La4Au2O9 (Pbcn) by r²SCAN → incompressibility 114 GPa
wolframite-type MnMoO₄ by r²SCAN+U → incompressibility 129 GPa
cubic LaNi₄Sb₁₂ (Im3̄) by r²SCAN → incompressibility 79 GPa
tetragonal AgMg₂AlTe₄ (I4̄2m) by r²SCAN+rVV10 → incompressibility 43 GPa
orthorhombic BaAl₂ (Imma) by r²SCAN → incompressibility 38 GPa
rhombohedral Ca₂Pd₃Si (R3̄m) by r²SCAN → incompressibility 104 GPa
monoclinic Pd₈CuSi₂ (C2/m) by r²SCAN → incompressibility 164 GPa
rhombohedral Bi₂Sn₃Se₆ (R3̄m) by r²SCAN+rVV10 → incompressibility 41 GPa
SrPdGa6 (P4/mmm) by r²SCAN → incompressibility 72 GPa
MgSe2 (Pnnm) by r²SCAN → incompressibility 53 GPa
monoclinic K₂LaAcTe₄ (P2/m) by r²SCAN+rVV10 → incompressibility 28 GPa
Nd3NiGaSe7 (P63) by r²SCAN → incompressibility 52 GPa
tetragonal Co₂ZnGa₅ (P4₂/m) by r²SCAN → incompressibility 113 GPa
rhombohedral ScPd₄Al₃ (R3̄m) by r²SCAN → incompressibility 150 GPa
Cs3GeSe3 (C2/c) by r²SCAN+rVV10 → incompressibility 15 GPa
orthorhombic Li₅NBr₂ (Immm) by r²SCAN → incompressibility 28 GPa